Relaxed structures from a DFT study of interstitial Na at the threading mixed (a+c) dislocation in GaN (P63mc)

They can include metastable forms and reference structures, such as a clean host or a free molecule. Learned potentials proposed many of the starting structures, and made any amorphous part.

The defect in the dipole's cell (Ga336N336Na, charge -1), relaxed in r2SCAN:
673
Lattice="19.2073 -19.3712 2.4399 18.9034 19.3712 -3.2153 0 0 10.3674" pbc="T T T"
N 21.728 9.216 -1.763
N 16.995 11.996 -1.794
N 23.365 11.993 -1.769
N 20.208 11.981 -1.712
N 15.635 14.843 -1.586
N 18.837 14.758 -1.568
N 21.985 14.76 -1.588
Ga 28.045 7.448 -1.515
Ga 13.688 10.157 -1.52
Ga 15.304 7.289 -1.37
Ga 26.462 10.161 -1.367
N 20.679 17.543 -1.366
N 17.515 17.585 -1.326
Ga 26.617 4.714 -1.153
Ga 24.919 7.423 -1.208
Ga 16.913 10.11 -1.238
Ga 23.317 10.156 -1.165
Ga 15.371 12.922 -1.201
Ga 24.963 12.916 -1.165
Ga 18.554 7.348 -1.133
Ga 21.763 7.388 -1.086
Ga 20.136 10.127 -1.12
Ga 18.618 12.886 -1.052
Ga 23.499 4.654 -0.965
Ga 21.81 12.904 -1.048
Ga 20.326 4.616 -0.931
Ga 17.328 15.706 -0.859
Ga 20.447 15.678 -0.866
Ga 25.424 1.926 -0.756
Ga 28.586 2.069 -0.838
Ga 19.117 1.831 -0.655
Ga 22.271 1.873 -0.68
Ga 35.356 0.983 -0.566
Ga 32.197 1.22 -0.59
Ga 19.145 18.468 -0.63
N 32.575 4.783 -0.366
N 7.086 4.645 -0.274
Ga 12.846 0.547 -0.135
Ga 34.166 3.774 -0.093
N 10.362 4.582 -0.109
N 8.857 7.393 -0.07
Ga 9.891 0.851 0.038
Ga 3.594 0.93 0.088
Ga 6.75 0.922 0.059
N 10.51 10.188 0.092
N 12.126 7.321 0.222
Ga 16.766 -3.795 0.293
Ga 5.455 3.706 0.278
Ga 8.663 3.676 0.338
N 29.552 4.809 0.252
N 13.736 4.405 0.415
Ga 7.21 6.478 0.45
N 27.983 7.477 0.424
N 13.751 10.158 0.443
Ga 31.216 -6.362 0.618
Ga 11.933 3.585 0.562
Ga 10.43 6.426 0.638
N 15.34 7.276 0.6
N 26.415 10.187 0.576
N 12.201 -4.772 0.723
Ga 31.184 4.092 0.712
N 24.894 7.425 0.737
N 16.94 10.122 0.726
Ga 15.389 -6.586 0.821
N 26.587 4.702 0.788
N 18.571 7.333 0.828
N 20.133 10.137 0.836
N 23.292 10.17 0.784
N 15.415 12.984 0.763
N 24.915 12.951 0.783
N 10.648 -7.438 0.885
N 17.116 4.506 0.914
Ga 29.608 6.609 0.878
N 21.76 7.382 0.867
Ga 12.085 9.217 0.864
N 18.609 12.921 0.906
N 21.78 12.933 0.904
N 20.346 4.589 1.027
N 23.501 4.641 0.984
Ga 13.678 6.297 1.025
N 28.631 2.023 1.112
Ga 28.026 9.275 1.06
Ga 13.665 12.078 1.062
N 17.243 15.747 1.086
N 20.396 15.717 1.084
N 7.566 -7.388 1.245
Ga 13.84 -4.054 1.179
N 33.555 -1.635 1.174
N 25.433 1.919 1.197
Ga 15.29 9.169 1.206
Ga 12.279 -6.583 1.333
N 9.24 -4.667 1.275
N 15.987 1.651 1.33
N 19.136 1.79 1.302
N 22.288 1.85 1.275
Ga 26.504 6.538 1.3
Ga 24.891 9.25 1.345
N 19.099 18.507 1.322
N 30.287 -0.526 1.385
N 35.387 1.06 1.394
N 32.248 1.316 1.354
Ga 28.19 3.848 1.376
Ga 16.956 6.399 1.404
Ga 18.526 9.196 1.428
Ga 16.961 11.969 1.422
Ga 10.698 -9.241 1.499
N 6.194 -4.608 1.519
N 24.152 -0.897 1.535
N 27.227 -0.744 1.458
Ga 20.191 6.453 1.544
Ga 23.37 6.489 1.508
Ga 21.731 9.225 1.469
Ga 20.191 11.971 1.515
Ga 23.366 11.99 1.465
N 11.203 -1.983 1.562
N 21.019 -0.951 1.604
Ga 15.572 3.527 1.56
Ga 25.113 3.76 1.642
Ga 21.963 14.746 1.644
Ga 15.619 14.769 1.641
N 28.963 -3.353 1.732
N 8.076 -1.846 1.698
N 14.743 -1.361 1.685
N 17.863 -1.046 1.69
Ga 18.791 3.659 1.721
Ga 21.978 3.708 1.736
Ga 18.8 14.742 1.661
Ga 9.177 -6.504 1.787
N 26.026 -3.649 1.814
Ga 33.615 -3.409 1.757
N 4.93 -1.827 1.794
N 12.822 0.576 1.794
N 34.144 3.863 1.842
Ga 10.841 -3.82 1.853
N 22.92 -3.7 1.857
Ga 35.228 -0.793 1.862
Ga 32.091 -0.587 1.948
Ga 27.083 1.094 1.905
Ga 20.657 17.522 1.864
Ga 17.502 17.551 1.906
N 19.812 -3.743 1.972
N 6.773 0.947 2.012
N 9.902 0.89 1.988
Ga 20.77 0.92 2.031
N 3.617 0.951 2.043
Ga 23.923 0.967 1.975
Ga 30.337 1.453 1.988
N 23.078 -14.72 2.137
N 21.59 -6.49 2.14
N 24.775 -6.465 2.089
Na 30.934 -4.131 2.147
Ga 17.642 0.841 2.075
N 19.909 -14.718 2.214
N 24.825 -11.968 2.241
N 23.252 -9.231 2.226
N 28.025 -6.389 2.2
N 16.738 -3.878 2.228
Ga 7.793 -3.704 2.151
Ga 25.792 -1.772 2.235
Ga 28.866 -1.566 2.155
Ga 14.643 0.586 2.233
Ga 33.846 2.014 2.17
N 5.478 3.727 2.235
N 21.627 -11.981 2.266
N 20.079 -9.252 2.339
N 26.473 -9.2 2.276
N 18.452 -6.539 2.345
Ga 4.679 -3.686 2.291
Ga 22.65 -1.831 2.304
N 8.692 3.708 2.3
N 16.784 -14.664 2.409
N 18.471 -11.973 2.436
Ga 19.51 -1.877 2.395
Ga 12.872 -1.39 2.397
Ga 9.717 -0.994 2.392
N 7.232 6.496 2.409
Ga 27.717 -4.469 2.546
Ga 16.367 -2.032 2.51
Ga 3.39 -0.912 2.535
Ga 6.548 -0.921 2.474
N 11.964 3.606 2.519
N 31.07 3.773 2.522
Ga 19.636 -18.44 2.584
N 16.93 -9.259 2.61
N 31.367 -6.398 2.6
Ga 21.422 -4.624 2.63
Ga 24.543 -4.584 2.557
N 10.466 6.439 2.605
Ga 11.565 1.712 2.714
Ga 8.396 1.83 2.736
Ga 5.232 1.862 2.735
Ga 21.488 -15.674 2.75
N 15.336 -11.937 2.757
Ga 23.214 -7.372 2.789
Ga 26.433 -7.311 2.817
N 15.33 -6.559 2.759
Ga 18.352 -4.685 2.826
Ga 2.072 1.859 2.775
N 29.549 6.546 2.815
N 12.135 9.198 2.84
Ga 18.346 -15.668 2.87
Ga 20.064 -12.914 2.949
Ga 23.225 -12.899 2.852
Ga 21.688 -10.151 2.919
Ga 24.868 -10.115 2.881
Ga 20.069 -7.413 2.919
Ga 7.107 4.627 2.947
Ga 32.673 4.687 2.881
Ga 28.075 -10.103 3.015
N 13.786 -9.24 3.008
N 13.717 -3.772 2.996
N 13.741 6.298 3.004
N 27.978 9.246 3
Ga 18.545 -10.165 3.11
Ga 29.727 -7.237 3.078
Ga 10.364 4.546 3.103
Ga 8.852 7.396 3.144
N 13.841 11.996 3.061
Ga 16.937 -12.889 3.189
N 12.207 -11.894 3.199
Ga 16.957 -7.442 3.22
N 26.452 6.495 3.243
N 15.356 9.14 3.177
N 12.215 -6.524 3.272
Ga 15.303 -4.722 3.315
N 28.098 3.758 3.315
N 24.866 9.234 3.29
Ga 10.498 10.217 3.283
Ga 15.412 -10.145 3.446
N 10.642 -9.205 3.44
N 16.993 6.372 3.369
Ga 12.083 7.308 3.432
N 18.556 9.186 3.389
N 21.732 9.215 3.421
N 17.025 11.974 3.388
N 23.37 11.993 3.414
N 15.532 3.525 3.506
Ga 29.699 4.747 3.5
N 20.188 6.428 3.5
N 23.34 6.459 3.457
N 20.219 11.976 3.471
Ga 13.833 -12.802 3.601
N 33.263 -3.488 3.64
N 25.053 3.711 3.589
Ga 13.761 4.424 3.645
Ga 13.728 10.122 3.641
N 15.781 14.815 3.566
N 18.873 14.758 3.615
N 21.998 14.759 3.594
Ga 13.838 -7.446 3.666
N 9.115 -6.46 3.729
N 18.758 3.625 3.68
N 21.933 3.667 3.69
Ga 28.046 7.449 3.669
N 10.741 -3.734 3.786
N 35.192 -0.776 3.81
Ga 15.313 7.276 3.812
Ga 26.463 10.162 3.816
N 20.685 17.544 3.819
Ga 12.269 -10.108 3.869
N 32.106 -0.601 3.883
N 23.863 0.921 3.931
N 27.029 1.047 3.864
N 30.291 1.353 3.933
Ga 16.927 10.1 3.948
N 17.525 17.581 3.864
Ga 12.353 -4.726 3.97
N 17.594 0.796 4.024
N 20.716 0.871 3.984
Ga 26.616 4.719 4.031
Ga 24.919 7.425 3.975
Ga 23.319 10.156 4.018
Ga 15.423 12.929 3.976
Ga 24.965 12.916 4.019
Ga 10.716 -7.417 4.13
N 7.723 -3.652 4.095
N 28.827 -1.583 4.108
N 33.849 2.079 4.121
Ga 17.08 4.553 4.129
Ga 18.558 7.343 4.05
Ga 21.763 7.388 4.098
Ga 20.141 10.125 4.063
Ga 18.634 12.888 4.125
Ga 21.816 12.904 4.134
N 4.622 -3.643 4.24
N 25.739 -1.817 4.196
N 14.604 0.555 4.165
Ga 23.496 4.658 4.219
N 19.455 -1.935 4.348
N 22.593 -1.883 4.258
N 12.817 -1.318 4.331
Ga 28.576 2.087 4.343
Ga 20.326 4.615 4.253
Ga 17.349 15.696 4.332
Ga 20.462 15.677 4.317
Ga 33.569 -1.635 4.417
N 6.489 -0.874 4.429
N 9.657 -0.942 4.35
Ga 25.409 1.946 4.431
N 19.658 -18.41 4.54
Ga 7.593 -7.387 4.487
Ga 9.271 -4.691 4.52
N 24.516 -4.629 4.511
N 27.702 -4.549 4.506
N 16.362 -2.113 4.459
N 3.338 -0.871 4.488
Ga 19.115 1.83 4.529
Ga 22.266 1.876 4.504
N 21.368 -4.671 4.579
Ga 30.273 -0.52 4.64
Ga 35.373 1.009 4.634
Ga 32.193 1.251 4.604
Ga 15.969 1.726 4.553
Ga 19.146 18.467 4.553
N 21.504 -15.654 4.703
N 23.187 -7.394 4.743
Ga 31.514 -3.857 4.692
Ga 27.229 -0.729 4.724
N 11.501 1.794 4.671
N 2.023 1.897 4.727
N 5.187 1.898 4.689
N 8.356 1.875 4.691
N 18.354 -15.632 4.819
N 23.231 -12.887 4.806
N 24.871 -10.118 4.839
N 26.436 -7.338 4.784
N 18.269 -4.747 4.768
Ga 6.187 -4.622 4.756
Ga 11.152 -2.069 4.797
Ga 21.007 -0.917 4.834
Ga 24.145 -0.873 4.768
N 32.569 4.78 4.818
N 20.054 -12.899 4.898
N 21.67 -10.153 4.869
N 20.018 -7.437 4.865
Ga 8.047 -1.878 4.925
Ga 14.719 -1.278 4.924
Ga 17.85 -0.986 4.914
N 7.085 4.642 4.907
N 28.109 -10.101 4.981
Ga 29.126 -3.349 5
Ga 4.904 -1.847 5.023
Ga 12.846 0.546 5.049
N 16.908 -12.865 5.13
N 18.507 -10.167 5.054
N 29.787 -7.24 5.089
Ga 22.928 -3.671 5.092
Ga 26.07 -3.617 5.054
Ga 34.167 3.782 5.093
N 10.361 4.578 5.074
N 8.854 7.38 5.108
N 16.884 -7.476 5.161
Ga 19.812 -3.705 5.208
Ga 9.891 0.85 5.221
Ga 6.751 0.922 5.242
N 10.509 10.149 5.25
Ga 18.123 -17.485 5.298
Ga 24.779 -6.426 5.311
N 15.18 -4.816 5.251
Ga 3.595 0.93 5.272
Ga 19.963 -14.746 5.449
Ga 23.116 -14.741 5.366
N 15.354 -10.163 5.386
Ga 21.599 -6.461 5.37
Ga 28.034 -6.344 5.418
N 29.553 4.801 5.438
N 12.126 7.308 5.406
N 13.766 -12.841 5.54
Ga 21.66 -11.985 5.499
Ga 24.839 -11.965 5.467
Ga 23.266 -9.211 5.456
Ga 26.47 -9.173 5.499
Ga 16.767 -3.795 5.477
Ga 5.454 3.704 5.461
Ga 8.662 3.673 5.521
Ga 16.858 -14.707 5.649
Ga 20.11 -9.239 5.576
N 13.761 -7.483 5.605
Ga 18.479 -6.51 5.585
N 13.736 4.399 5.598
Ga 7.206 6.472 5.632
N 27.984 7.473 5.608
N 13.773 10.1 5.618
Ga 18.524 -11.987 5.675
Ga 11.933 3.581 5.745
N 12.205 -10.137 5.807
Ga 10.428 6.418 5.823
N 15.348 7.257 5.785
N 26.416 10.186 5.76
Ga 16.98 -9.268 5.852
N 12.202 -4.772 5.907
Ga 31.183 4.08 5.903
N 24.896 7.421 5.921
N 16.946 10.11 5.915
N 15.429 12.957 5.945
Ga 15.402 -11.973 5.999
Ga 15.391 -6.586 6.005
N 26.591 4.694 5.973
N 18.574 7.327 6.013
Ga 12.086 9.197 6.048
N 20.137 10.133 6.02
N 23.294 10.169 5.968
N 24.917 12.951 5.967
N 10.65 -7.438 6.069
Ga 31.446 -6.449 6.073
N 17.12 4.5 6.099
Ga 29.607 6.604 6.061
N 21.763 7.379 6.051
N 18.62 12.915 6.086
N 21.784 12.932 6.088
N 20.348 4.586 6.212
N 23.506 4.635 6.169
Ga 13.679 6.288 6.209
Ga 28.026 9.273 6.244
Ga 13.845 -9.271 6.253
N 33.585 -1.645 6.35
N 28.636 2.007 6.296
Ga 13.769 11.947 6.319
N 17.257 15.727 6.29
N 20.402 15.715 6.27
Ga 12.275 -11.933 6.443
N 7.568 -7.388 6.429
N 31.991 -4.539 6.361
Ga 13.841 -4.054 6.363
N 25.447 1.903 6.388
Ga 15.306 9.139 6.399
Ga 12.28 -6.582 6.516
N 9.242 -4.667 6.458
N 32.247 1.304 6.543
N 15.988 1.649 6.514
N 19.138 1.787 6.486
N 22.293 1.846 6.46
Ga 26.506 6.532 6.484
Ga 24.893 9.247 6.529
N 19.094 18.503 6.506
N 30.303 -0.55 6.565
N 35.39 1.046 6.589
Ga 28.192 3.833 6.565
Ga 16.962 6.389 6.59
Ga 18.533 9.19 6.613
Ga 16.98 11.964 6.603
Ga 23.369 11.989 6.649
Ga 10.699 -9.24 6.683
N 6.199 -4.608 6.702
N 11.204 -1.983 6.745
N 24.165 -0.905 6.721
N 27.272 -0.789 6.666
Ga 15.572 3.524 6.744
Ga 20.194 6.449 6.728
Ga 23.373 6.484 6.692
Ga 21.735 9.222 6.653
Ga 20.198 11.967 6.698
Ga 33.554 -3.532 6.79
N 21.025 -0.954 6.789
Ga 25.119 3.749 6.829
Ga 18.809 14.735 6.841
Ga 21.966 14.745 6.827
Ga 15.595 14.782 6.794
N 29.159 -3.468 6.912
N 8.078 -1.846 6.881
N 14.744 -1.362 6.869
N 17.865 -1.048 6.874
Ga 18.794 3.655 6.906
Ga 21.981 3.704 6.921
Ga 9.179 -6.504 6.97
Ga 10.843 -3.82 7.036
N 22.938 -3.702 7.043
N 26.075 -3.66 7.002
N 4.933 -1.826 6.978
N 12.823 0.576 6.978
N 34.144 3.859 7.026
Ga 20.654 17.521 7.046
Ga 35.215 -0.822 7.065
Ga 32.11 -0.628 7.128
Ga 27.104 1.063 7.1
Ga 17.489 17.544 7.078
N 19.818 -3.743 7.156
N 6.773 0.947 7.196
N 9.903 0.889 7.172
Ga 20.773 0.918 7.216
N 3.618 0.951 7.226
Ga 23.929 0.961 7.161
Ga 30.338 1.417 7.176
N 18.079 -17.442 7.251
N 23.078 -14.721 7.32
N 21.593 -6.49 7.322
N 24.78 -6.466 7.269
Ga 7.796 -3.704 7.335
Ga 17.643 0.839 7.259
N 19.911 -14.715 7.397
N 21.627 -11.98 7.449
N 24.823 -11.97 7.423
N 23.253 -9.23 7.409
N 28.04 -6.431 7.382
N 16.741 -3.878 7.412
Ga 25.809 -1.783 7.427
Ga 28.943 -1.661 7.355
Ga 14.644 0.585 7.417
Ga 33.846 2.007 7.353
N 5.476 3.724 7.418
N 20.08 -9.251 7.523
N 26.472 -9.208 7.46
N 18.453 -6.539 7.528
Ga 4.686 -3.686 7.474
Ga 22.659 -1.833 7.489
N 8.691 3.705 7.484
N 16.786 -14.66 7.593
N 18.471 -11.971 7.619
Ga 19.514 -1.878 7.579
Ga 12.873 -1.39 7.581
Ga 9.718 -0.994 7.576
N 7.223 6.483 7.591
Ga 24.57 -4.585 7.742
Ga 27.795 -4.491 7.726
Ga 16.368 -2.032 7.694
Ga 3.392 -0.912 7.719
Ga 6.549 -0.921 7.658
N 11.964 3.605 7.702
N 31.072 3.772 7.715
Ga 19.641 -18.437 7.769
N 16.93 -9.259 7.794
Ga 21.432 -4.623 7.814
N 10.463 6.434 7.79
Ga 21.489 -15.674 7.934
N 15.335 -11.938 7.941
N 15.33 -6.559 7.943
Ga 11.565 1.712 7.898
Ga 8.397 1.829 7.92
Ga 5.232 1.86 7.919
Ga 23.224 -12.9 8.036
Ga 23.215 -7.371 7.971
Ga 26.425 -7.319 7.999
N 31.388 -6.588 7.989
Ga 18.355 -4.684 8.009
Ga 2.071 1.858 7.959
N 29.547 6.544 7.998
N 12.118 9.198 8.024
Ga 18.35 -15.662 8.056
Ga 20.064 -12.912 8.133
Ga 21.688 -10.15 8.103
Ga 24.865 -10.119 8.065
Ga 20.07 -7.411 8.102
Ga 7.104 4.62 8.131
Ga 32.674 4.687 8.065
Ga 28.068 -10.127 8.192
N 13.786 -9.24 8.192
N 13.718 -3.772 8.18
N 13.739 6.299 8.187
N 27.977 9.245 8.183
Ga 18.546 -10.163 8.294
Ga 29.643 -7.341 8.302
Ga 10.364 4.543 8.288
Ga 8.84 7.377 8.33
N 13.772 12.047 8.265
Ga 16.938 -12.886 8.373
N 12.206 -11.895 8.383
Ga 16.958 -7.442 8.403
Ga 31.563 -4.625 8.391
N 26.452 6.491 8.427
N 15.329 9.163 8.369
N 12.215 -6.524 8.455
Ga 15.305 -4.722 8.498
N 28.099 3.745 8.503
N 24.864 9.233 8.474
Ga 10.455 10.17 8.488
Ga 15.411 -10.145 8.63
N 10.641 -9.206 8.623
N 16.987 6.379 8.555
N 23.34 6.456 8.641
Ga 12.081 7.308 8.615
N 18.546 9.194 8.573
N 33.333 -3.531 8.691
N 15.532 3.526 8.69
Ga 29.696 4.744 8.682
N 20.185 6.43 8.684
Ga 13.831 -12.805 8.785
Ga 13.838 -7.447 8.85
N 25.058 3.699 8.774
Ga 13.762 4.426 8.83
N 9.116 -6.46 8.913
N 18.757 3.626 8.864
N 21.934 3.666 8.874
N 10.742 -3.734 8.97
N 35.154 -0.814 9.013
Ga 12.268 -10.11 9.053
N 32.113 -0.629 9.067
N 23.869 0.913 9.115
N 27.052 1.008 9.054
N 30.289 1.316 9.115
Ga 12.354 -4.726 9.154
N 17.595 0.797 9.208
N 20.719 0.87 9.168
Ga 10.717 -7.418 9.314
N 7.724 -3.652 9.279
N 28.904 -1.723 9.309
N 14.605 0.555 9.349
N 33.843 2.074 9.302
Ga 17.078 4.557 9.312
N 4.625 -3.643 9.424
N 22.6 -1.884 9.442
N 25.752 -1.834 9.381
N 19.457 -1.934 9.532
N 12.817 -1.317 9.515
N 9.657 -0.942 9.534
N 16.362 -2.113 9.642
Ga 33.505 -1.78 9.558
N 6.488 -0.874 9.613
N 19.66 -18.41 9.724
Ga 7.594 -7.388 9.671
Ga 9.272 -4.691 9.704
N 24.515 -4.633 9.694
N 27.695 -4.593 9.679
N 3.337 -0.871 9.672
Ga 15.97 1.727 9.736
N 21.366 -4.671 9.762
Ga 30.293 -0.572 9.821
N 21.503 -15.655 9.887
N 23.173 -7.397 9.925
Ga 6.189 -4.622 9.94
Ga 27.284 -0.794 9.89
N 11.501 1.796 9.855
N 2.021 1.895 9.911
N 5.187 1.899 9.873
N 8.356 1.876 9.875
N 18.353 -15.634 10.004
N 23.227 -12.891 9.99
N 24.858 -10.129 10.022
N 20.013 -7.437 10.049
N 26.39 -7.362 9.963
N 18.268 -4.746 9.951
Ga 11.152 -2.069 9.98
Ga 21.011 -0.918 10.017
Ga 24.159 -0.88 9.952
N 20.052 -12.901 10.082
N 21.664 -10.156 10.053
Ga 8.047 -1.877 10.109
Ga 14.719 -1.278 10.108
Ga 17.851 -0.986 10.097
N 18.504 -10.168 10.238
N 28.081 -10.139 10.159
N 30.935 -4.538 10.181
Ga 26.089 -3.636 10.231
Ga 4.904 -1.847 10.207
N 16.907 -12.867 10.314
N 16.882 -7.476 10.345
N 29.628 -7.372 10.252
Ga 22.93 -3.673 10.273
Ga 29.233 -3.545 10.252
N 15.179 -4.816 10.434
Ga 19.812 -3.705 10.391
Ga 18.122 -17.49 10.485
Ga 24.76 -6.43 10.497
Ga 19.962 -14.748 10.633
Ga 23.114 -14.744 10.55
N 15.353 -10.163 10.57
Ga 23.26 -9.214 10.639
Ga 21.593 -6.461 10.555
Ga 27.972 -6.374 10.599
N 13.766 -12.841 10.723
Ga 21.658 -11.987 10.683
Ga 24.833 -11.972 10.65
Ga 26.456 -9.19 10.68
Ga 16.858 -14.71 10.833
Ga 20.107 -9.239 10.76
N 13.759 -7.483 10.789
Ga 18.476 -6.51 10.769
Ga 18.523 -11.988 10.859
N 12.204 -10.138 10.991
Ga 16.978 -9.268 11.036
Ga 15.401 -11.973 11.183
Ga 13.843 -9.271 11.436
Ga 12.274 -11.935 11.626
N 18.07 -17.451 12.436
